First-principles data

formula  symmetry  experimental value  functional  formation energy [eV/atom]
hexagonal Lu$_{6}$FeSb$_{2}$  P$\bar{6}$2m, #189  -  PBE  -0.5
tetragonal TlAg$_{2}$BaTe$_{4}$  I4mm, #107  -  r²SCAN+rVV10  -0.7
orthorhombic Cs$_{3}$GaPb$_{4}$  Cmcm, #63  -  r2SCAN  -0.3
MgMnGe2O6  C2/c  -  r²SCAN+U  -2.2
hexagonal calcium zinc oxysulfide  P6$_{3}$mc, #186  -  r²SCAN+rVV10  -2.1
Fe2MoO6  C2  -  r²SCAN+U  -1.7
monoclinic Rb$_{2}$AgRuCl$_{6}$  C2/m, #12  -  r²SCAN+rVV10  -1.4
V2GaSn2  Cmce  -  r2SCAN  -0.1
monoclinic iron sesquioxide  Cc, #9  Fe2O3 (R-3c): formation enthalpy = -825.5 kJ/mol, or -1.711 eV/atom (298 K)  PBE  -1.3
hexagonal RbBeSb  P6$_{3}$/mmc, #194  -  HSE06  -0.3
cubic Gd₃TlN  Pm-3m  -  r2SCAN  -1.0
LiNiInSn  F-43m  -  r2SCAN  -0.2